Calculated properties

r²SCAN run on CsZnInBr₂Cl₄ in C2, #5 finished: cell volume per atom = 33 Å³/atom
r2SCAN+D3(BJ) run on Cd₂Hg₂Se₂STe in Pm, #6 (remark: doubtful: it includes the strain energy of another functional's geometry) finished: E_mix (ref. Cd₂Hg₂Se₃Te and Cd₂Hg₂S₃Te, both Pm) = 2.286 meV per atom
HISS run on beta-tungsten monoboride in Cmcm, #63, uniaxial [010] strain of -1.2% finished: lowest optical-branch frequency at the BZ center (negative for an imaginary mode) = 173.0 1/cm
PBEsol run on K2InBiBr6 in R3 finished: bulk modulus = 16 GPa